At the r2SCAN level, a neutral Mg-on-Ga antisite in MgScGaO4 (R3m) (28-atom cell) shows a net spin moment of the cell of 1 μB and a largest spin moment on one atom of 0.282 μB.
At the r2SCAN level, V_O^0 in MgCr2O4 (I4_1/amd) (28-atom cell) shows a net spin moment of the cell of 0.000 μB and a largest spin moment on one atom of 3.034 μB.
According to r2SCAN, V_Hf^0 in HfZrO4 (Pc) (24-atom cell) has a net spin moment of the cell of 4 μB and a largest spin moment on one atom of 0.734 μB.
According to r2SCAN, Ag_Mg in MgZnO2 (P-4m2) (1 in 8) has a net spin moment of the cell of 1 μB and a largest spin moment on one atom of 0.321 μB.